First-principles data

compound & symmetry & case & theory & remark & result \\
\hline
orthorhombic WTi₂VSi₄ & Pmm2 & -2.25% (001) biaxial strain, out-of-plane dimension fixed & SevenNet-l3i5 (machine-learned potential) & doubtful: it relaxed to a cell whose proportions differ from the given one's by over 8% & strain-induced change in total energy 21.48 meV/atom; average of the two in-plane principal stresses (tension taken as positive) -11.24 GPa \\
tetragonal Ba₃SrZr₂Nb₂O₁₂ & I4mm & uniaxial strain ∥ [001]: +1%, transverse dimensions constant & PET-OMAD-S (machine-learned potential) & - & strain-induced change in total energy 1.370 meV/atom; uniaxial stress (tension positive) 3.098 GPa \\
monoclinic La₂YLuO₆ & Pm & -1.2% uniaxial deformation along [010] & PBE & - & strain-induced change in total energy 0.187 meV/atom; uniaxial stress (tension positive) -0.249 GPa \\
ZrS2 & - & sheet, -1.5% uniaxial strain along a shortest lattice vector & WC & - & strain-induced change in total energy 2.376 meV/atom; 2D uniaxial stress σ (positive in tension) -1.196 N/m \\
monoclinic GeSiN₂O & Cm & +1% uniaxial deformation along [010] & PBE & - & strain-induced change in total energy 0.803 meV/atom; uniaxial stress (tension positive) 2.133 GPa \\
TlSe-type TlInS₂ & I4/mcm & [001]–[100] shear strain: +1.5% & r2SCAN & - & strain-induced change in total energy 0.178 meV/atom; shear stress 0.152 GPa \\
rhombohedral In₂Ga₂AlAs₅ & R3m & +0.5% uniaxial deformation along [112̄0] & PET-OMat-S (machine-learned potential) & - & strain-induced change in total energy 0.156 meV/atom; uniaxial stress (tension positive) 0.388 GPa \\
In₆Se₅S & - & free-standing 2D crystal, in-plane strain: -1%, biaxial & r2SCAN & - & strain-induced change in total energy 1.741 meV/atom; mean normal membrane stress (tension positive) -0.793 N/m \\
trigonal Cu₂AsBr & P3m1 & +1.5% uniaxial deformation along [112̄0] & SevenNet-0 (machine-learned potential) & - & strain-induced change in total energy 0.137 meV/atom; uniaxial stress (tension positive) 0.147 GPa \\
8H-ZnS & P6₃mc & +2% (0001) biaxial strain, out-of-plane dimension fixed & Stillinger-Weber (force field) & - & strain-induced change in total energy 7.613 meV/atom; average of the two in-plane principal stresses (tension taken as positive) 2.985 GPa \\
In4Ga2As3Sb3 & C2 & +1.2% uniaxial strain along [001] & r2SCAN & - & strain-induced change in total energy 0.678 meV/atom; uniaxial stress (tension positive) 0.639 GPa \\
orthorhombic Ta₃Nb₃Si₄ & Amm2 & biaxially strained by +1.6% in the (001) plane & PET-OMat-S (machine-learned potential) & - & strain-induced change in total energy 8.236 meV/atom; average of the two in-plane principal stresses (tension taken as positive) 5.069 GPa \\
zinc blende SiSn & - & +1% uniaxial deformation along [111] & GFN1-xTB (tight binding) & - & strain-induced change in total energy 0.651 meV/atom; uniaxial stress (tension positive) 0.775 GPa \\
tetragonal Ta₃Ru₅B₂ & P4/mbm & -1.2% uniaxial deformation along [110] & PET-MAD-S 1.6 (machine-learned potential) & - & strain-induced change in total energy 2.317 meV/atom; uniaxial stress (tension positive) -4.606 GPa \\
trigonal VSnS₄ & P3m1 & biaxially strained by -1.5% in the (0001) plane & PET-OMat-S+D3(BJ) (machine-learned potential) & - & strain-induced change in total energy 4.029 meV/atom; average of the two in-plane principal stresses (tension taken as positive) -2.190 GPa \\
cubic NaH & Fm3̄m & +1% (001) biaxial strain, out-of-plane dimension fixed & LDA & - & strain-induced change in total energy 0.688 meV/atom; average of the two in-plane principal stresses (tension taken as positive) 0.765 GPa \\
tetragonal RuCoAl₂ & I4/mmm & uniaxial strain ∥ [100]: +2%, transverse dimensions constant & PBEsol & - & strain-induced change in total energy 5.335 meV/atom; uniaxial stress (tension positive) 7.019 GPa \\
NbWMo2S8 & Cm & +2.4% uniaxial strain along [010], other dimensions held & PBE+D3(BJ) & - & strain-induced change in total energy 6.048 meV/atom; uniaxial stress (tension positive) 4.920 GPa \\
monoclinic InGa₅P₃As₃ & Pm & uniaxial strain ∥ [100]: -4.5%, transverse dimensions constant & GFN1-xTB (tight binding) & - & strain-induced change in total energy 17.34 meV/atom; uniaxial stress (tension positive) -5.471 GPa \\
hexagonal TaWNi₆ & P6̄m2 & -2.4% (0001) biaxial strain, out-of-plane dimension fixed & PET-OMat-S (machine-learned potential) & - & strain-induced change in total energy 27.02 meV/atom; average of the two in-plane principal stresses (tension taken as positive) -15.96 GPa \\
trigonal Sn₄SiGe₃ & P3m1 & +3% (0001) biaxial strain, out-of-plane dimension fixed & GFN1-xTB (tight binding) & - & strain-induced change in total energy 22.57 meV/atom; average of the two in-plane principal stresses (tension taken as positive) 3.970 GPa \\
Sr3Hf3Al16 & C2/m & -1% biaxial strain in the (001) plane & PBE & doubtful & strain-induced change in total energy 1.896 meV/atom \\
Cd4SSeTe2 & P3m1 & -1.5% biaxial strain in the (0001) plane & r2SCAN & - & strain-induced change in total energy 3.757 meV/atom; average of the two in-plane principal stresses (tension taken as positive) -1.178 GPa \\
cubic K₃Bi & - & +2% uniaxial deformation along [110] & rev-vdW-DF2 & - & strain-induced change in total energy 0.758 meV/atom; uniaxial stress (tension positive) 0.297 GPa \\
monoclinic Pt₂NiPdGe₂Si₂ & Pm & [100]–[001] shear strain: +6.75% & SevenNet-0 (machine-learned potential) & - & strain-induced change in total energy 9.571 meV/atom; shear stress 2.915 GPa \\
tetragonal Ba₂SrPbHf₄O₁₂ & I4/mmm & -0.8% uniaxial deformation along [100] & PET-OMat-S (machine-learned potential) & - & strain-induced change in total energy 0.665 meV/atom; uniaxial stress (tension positive) -1.855 GPa \\
monoclinic Cu₂InAlO₄ & C2/m & biaxially strained by -1% in the (010) plane & PBEsol & - & strain-induced change in total energy 2.889 meV/atom; average of the two in-plane principal stresses (tension taken as positive) -3.731 GPa \\
gamma-TiCu & P4/nmm & +0.8% uniaxial deformation along [100] & SevenNet-l3i5 (machine-learned potential) & - & strain-induced change in total energy 0.165 meV/atom; uniaxial stress (tension positive) 0.463 GPa \\
tetragonal Ba₂FeNbO₆ & P4/mmm & biaxially strained by -1% in the (110) plane & PET-OMat-S (machine-learned potential) & not the ground state & strain-induced change in total energy 2.437 meV/atom; average of the two in-plane principal stresses (tension taken as positive) -2.833 GPa \\
rhombohedral Al₈P₇As & R3m & biaxially strained by +1.5% in the (0001) plane & PET-OMAD-S (machine-learned potential) & - & strain-induced change in total energy 4.996 meV/atom; average of the two in-plane principal stresses (tension taken as positive) 2.516 GPa \\
cubic Ta & Im3̄m & [110]–[001] shear strain: +1.12% & PET-OMAD-S (machine-learned potential) & - & strain-induced change in total energy 0.250 meV/atom; shear stress 0.365 GPa \\
orthorhombic Ga₄AlAs₅ & Imm2 & uniaxial strain ∥ [010]: +2.25%, transverse dimensions constant & SevenNet-0 (machine-learned potential) & - & strain-induced change in total energy 3.685 meV/atom; uniaxial stress (tension positive) 2.152 GPa \\